According to r2SCAN+rVV10, K2Ac2NpS6 (C2/m) has a nearest neighbours (Np–S) of 2.70 Å, a nearest neighbours (Ac–S) of 2.96 Å and a nearest neighbours (K–S) of 3.21 Å. At the r2SCAN+rVV10 level, C₂₂H₂₈MnN₄O₆ (P-1) shows a nearest neighbours (H–O) of 0.98 Å, a nearest neighbours (H–C) of 1.08 Å, a nearest neighbours (C–O) of 1.25 Å, a nearest neighbours (N–C) of 1.32 Å, a nearest neighbours (C–C) of 1.37 Å and a nearest neighbours (Mn–O) of 2.17 Å. At the r2SCAN+rVV10 level, La₃ZnN (Pm-3m) shows a nearest neighbours (La–N) of 2.53 Å and a nearest neighbours (La–Zn) of 3.58 Å. At the r²SCAN level, LaTaNbIr₂ (I-4m2) shows a nearest neighbours (Nb–Ir) of 2.58 Å, a nearest neighbours (Ta–Ir) of 2.58 Å and a nearest neighbours (La–Ir) of 3.44 Å. At the r2SCAN+rVV10 level, AsOCl (C2) shows a nearest neighbours (As–O) of 1.78 Å and a nearest neighbours (As–Cl) of 2.24 Å. According to r²SCAN, Cu₃ZnV₄O₁₄ (P1) has a nearest neighbours (V–O) of 1.65 Å, a nearest neighbours (Cu–O) of 1.89 Å and a nearest neighbours (Zn–O) of 1.98 Å. At the r2SCAN+rVV10 level, Ge₃As₂Te₆ (R-3m) shows a nearest neighbours (As–Te) of 2.83 Å and a nearest neighbours (Ge–Te) of 2.93 Å. At the r²SCAN level, Ba₃RuO₆ (P2₁/c) shows a nearest neighbours (Ru–O) of 1.91 Å and a nearest neighbours (Ba–O) of 2.54 Å.